Q: What does r2SCAN give for AuIrNb₆ in Pm-3, no. 200?
A: The formation energy per atom is -0.3 eV atom⁻¹.

Q: What does LDA give for D88 Zr₅Si₃?
A: The formation energy per atom is -0.9 eV atom⁻¹.
When Zr5Si3 (P63/mcm) is measured, the formation enthalpy is -146.7 kcal/mol (298 K).

Q: What does r2SCAN give for Ga₂Si₃O₉ in P6₃/mcm, no. 193?
A: The formation energy per atom is -2.4 eV atom⁻¹.

Task: estimate the r2SCAN+rVV10 result for NiTe in R-3m, no. 166.
Answer: formation energy per atom -0.1 eV atom⁻¹
When NiTe (NiAs type, P63/mmc) is measured, the formation enthalpy is -37.6 kJ/mol (298 K).

Task: estimate the r2SCAN result for Ga₈Cu₃Lu₃ in Immm, no. 71.
Answer: formation energy per atom -0.5 eV atom⁻¹

Q: What does r2SCAN+rVV10 give for chalcopyrite AlAgTe₂?
A: The formation energy per atom is -0.4 eV atom⁻¹.

Q: What does r2SCAN give for PtLa₂O₄ in I4/mmm, no. 139 (spin polarisation off)?
A: The formation energy per atom is -2.8 eV atom⁻¹.

Q: What does HSE06 give for WBa₃O₆ in Fm-3m, no. 225?
A: The formation energy per atom is -2.6 eV atom⁻¹.

Task: estimate the r2SCAN result for BiNi₂Y₂ in Cmmm, no. 65.
Answer: formation energy per atom -0.6 eV atom⁻¹

Task: estimate the PBE0 result for NaGdGeO4 in Pnma.
Answer: formation energy per atom -2.5 eV atom⁻¹

Q: What does r2SCAN give for M'-fergusonite TaHoO₄?
A: The formation energy per atom is -3.6 eV atom⁻¹.

Task: estimate the r2SCAN+rVV10 result for MgIn2O4 in Imma.
Answer: formation energy per atom -2.2 eV atom⁻¹

Q: What does r2SCAN give for AlCs₂HF₄ in P4/mmm, no. 123?
A: The formation energy per atom is -2.8 eV atom⁻¹.

Task: estimate the r2SCAN result for NbLiTeO₆ in R3, no. 146.
Answer: formation energy per atom -2.0 eV atom⁻¹

Task: estimate the r2SCAN+rVV10 result for WZ AlAs.
Answer: formation energy per atom -0.6 eV atom⁻¹
As measured, AlAs (F-43m) has a formation enthalpy of -116.3 kJ/mol (298.15 K).

Q: What does r2SCAN give for GaFe₁₄Si in P4/mmm, no. 123?
A: The formation energy per atom is 0.0 eV atom⁻¹.

Task: estimate the r2SCAN+rVV10 result for MnOCl in P2₁/m, no. 11.
Answer: formation energy per atom -1.8 eV atom⁻¹

Q: What does r2SCAN0 give for famatinite Cu₃SbS₄?
A: The formation energy per atom is -0.4 eV atom⁻¹.
In experiments on it, the formation enthalpy is -200 kJ/mol (298 K, EMF).

Task: estimate the r2SCAN result for CuHf₂Ge₄ in Cmcm, no. 63.
Answer: formation energy per atom -0.4 eV atom⁻¹

Task: estimate the r2SCAN+rVV10 result for Hg₂Mg₃Se₅ in I-4m2, no. 119.
Answer: formation energy per atom -1.0 eV atom⁻¹

Q: What does r2SCANh give for Be₈Cd₁₅HgO₂₄ in P1, no. 1?
A: The formation energy per atom is -1.7 eV atom⁻¹.

Task: estimate the r2SCAN result for WEr₂O₆ in P2/c, no. 13.
Answer: formation energy per atom -3.4 eV atom⁻¹

Task: estimate the HSE06 result for Al₂Ag₂Se₃S in C2, no. 5.
Answer: formation energy per atom -0.8 eV atom⁻¹

Q: What does r2SCAN give for Ca₃H₅Cl in Cmcm, no. 63?
A: The formation energy per atom is -1.0 eV atom⁻¹.

Task: estimate the r2SCAN result for PtLaSrAs₂ in C2/m, no. 12.
Answer: formation energy per atom -1.3 eV atom⁻¹

Q: What does r2SCAN+U+rVV10 give for CoPt3O6 in Cmmm?
A: The formation energy per atom is -0.9 eV atom⁻¹.

Q: What does r2SCAN give for pseudowollastonite-type BaGeO₃?
A: The formation energy per atom is -2.5 eV atom⁻¹.

Q: What does r2SCAN give for Ta₂Se in C2/m, no. 12?
A: The formation energy per atom is -0.5 eV atom⁻¹.

Task: estimate the r2SCANh result for Sn₁₆ZnMg₁₅O₄₈ in R3, no. 146.
Answer: formation energy per atom -2.3 eV atom⁻¹

Q: What does r2SCAN give for Sr6P3N in R-3?
A: The formation energy per atom is -1.1 eV atom⁻¹.

Q: What does r2SCAN give for fcc Nd in Fm-3m (no spin)?
A: The formation energy per atom is 0.0 eV atom⁻¹.

Task: estimate the r2SCAN+U result for VSc₃O₆ in Ibca, no. 73.
Answer: formation energy per atom -3.6 eV atom⁻¹